First-principles data

magnesium germanium arsenide (MgGeAs2) [P3m1] / r2SCAN / volume 25.2 Å³/atom
In2AlSb3 [P3m1] / PBEsol / volume 32.8 Å³/atom
BaAlGeH [P3m1] / revPBE / energy of formation -0.58 eV/atom
ordered Sc0.5Al0.5N [P3m1], ε_biax = +0.8% in the (0001) plane / PW91 / volume 12.7 Å³/atom